With PBEsol, we obtain for Re incorporated on the Sb sublattice (Re_Sb) (next to 6 Se) in Sb₂Se₂Te (R3m, #160) (with 7.14% rhenium) a computed occupied-unoccupied gap of 0.000 eV.
With evGW0@r2SCAN, we obtain for Sb incorporated on the Hg sublattice (Sb_Hg) in MgHgZnS₃ (C2, #5) (1 of 5 replaced) a computed occupied-unoccupied gap of 1.301 eV.
With HSE06, we obtain for Sb incorporated on the Te sublattice (Sb_Te) (site 2 of 2) in Hg₄STe₃ (P-4m2, #115) (with 16.7% antimony) a computed occupied-unoccupied gap of 0.000 eV.
With HSE06, we obtain for a neutral missing Sr atom (v_Sr) (6-fold site) in Sr₄HfO₆ (R-3c, #167) (supercell of 44 atoms) (remark: doubtful: the step to a band edge, which was taken from another method's bands, may not hold here) a computed occupied-unoccupied gap of 0.000 eV.
With HLE17, we obtain for Ga incorporated on the Pb sublattice (Ga_Pb) (site 1 of 3) in Pb₃Sn₂Se₄Te (Cm, #8) (1 of 9 replaced) a computed occupied-unoccupied gap of 0.000 eV.
With DD-r2SCANH, we obtain for P substituting for S (site 2 of 5) in MgCd4S5 (Cm) (1 in 15) a computed occupied-unoccupied gap of 1.708 eV and a largest atomic spin magnetic moment of 0.316 Bohr magnetons.
With PBEsol, we obtain for Sr incorporated on the Ba sublattice (Sr_Ba) in BaPdTe (P6₃/mmc, #194) (1 of 8 replaced) a computed occupied-unoccupied gap of 0.000 eV.
Calculations on Au incorporated on the Mg sublattice (Au_Mg) in Mg₆SiO₈ (Fm-3m, #225) (1 of 12 replaced) with r2SCAN+D4 yield a computed occupied-unoccupied gap of 0.000 eV.
With PBEsol, we obtain for Ca substituting for Sn in L12 Pd3Sn (Pm-3m) (1 in 8) a computed occupied-unoccupied gap of 0.000 eV.
Calculations on a neutral O vacancy (site 4 of 4) in BaPbTi2O6 (Amm2) (30-atom cell) with ωB97X yield a computed occupied-unoccupied gap of 5.506 eV.
Calculations on a neutral missing As atom (v_As) (site 3 of 3) in Ga₇As₆Sb (I-4m2, #119) (supercell of 28 atoms) with HSE06 yield a computed occupied-unoccupied gap of 0.000 eV.
With MN12-SX, we obtain for In₈Te₄Se₃S (P3m1, #156) a computed occupied-unoccupied gap of 0.195 eV.
Calculations on Mo₂STe₃ (P3m1, #156) with HSE06 yield a computed occupied-unoccupied gap of 0.046 eV.
With GFN1-xTB (tight binding), we obtain for Cl incorporated on the Se sublattice (Cl_Se) in W₂S₃Se (P3m1, #156) (1 of 4 replaced) a computed occupied-unoccupied gap of 0.000 eV.
Calculations on a neutral missing Mo atom (v_Mo) (next to 2 S, 1 Se and 3 Te) in Mo₄S₂Se₃Te₃ (P1, #1) (supercell of 24 atoms) with r2SCAN+rVV10 yield a computed occupied-unoccupied gap of 0.085 eV.
Calculations on Sb substituting for Te (site 1 of 7) in W4STe7 (P3m1) (1 in 28) with r2SCAN yield a computed occupied-unoccupied gap of 0.000 eV.
Calculations on Mo incorporated on the Ga sublattice (Mo_Ga) in alpha-copper gallium oxide (with 25% molybdenum) with LDA+U yield a computed occupied-unoccupied gap of 0.000 eV.
Calculations on Rb₆Ag₆SbSe₁₇ (C2, #5) with SOGGA11 yield a computed occupied-unoccupied gap of 0.111 eV.
Calculations on neutral interstitial Hf (Hfᵢ) in HfZrSe₃Te (Pm, #6) (supercell of 24 atoms) with optB88-vdW yield a computed occupied-unoccupied gap of 0.000 eV.
With SCAN0, we obtain for Ag incorporated on the Au sublattice (Ag_Au) in Hf₃Au₂Al (Fd-3m, #227) (1 of 8 replaced) a computed occupied-unoccupied gap of 0.000 eV.
With PBEsol, we obtain for neutral antisite P on the Ga sublattice (P_Ga) (site 2 of 2) in In₂GaP₃ (R3, #146) (supercell of 24 atoms) a computed occupied-unoccupied gap of 0.191 eV and a computed largest eigenvalue gap in the neighborhood of the Fermi level of 0.249 eV.
Calculations on chalcopyrite copper gallium telluride (I-42d, #122) (biaxially strained by +2% in the (001) plane) with LDA yield a computed occupied-unoccupied gap of 0.165 eV.
Calculations on a neutral Cr-on-Ag antisite in Ag2Cr3TaS8 (R-3m) (28-atom cell) with HSE06 yield a computed occupied-unoccupied gap of 0.181 eV, a total spin magnetic moment of the cell of 23 Bohr magnetons and a largest atomic spin magnetic moment of 3.902 Bohr magnetons.
Calculations on Al incorporated on the Cr sublattice (Al_Cr) in 2H-chromium disulfide (1 of 8 replaced) with LDA (remark: doubtful: the moment doesn't fit the electron count, so bands are partly filled on this k-mesh) yield a computed occupied-unoccupied gap of 0.000 eV.